Simulation summary

At the r2SCAN level, Pd₂Ag₃Ti₃ in No. 166 shows a total magnetic moment per atom of 0.3 μB per atom.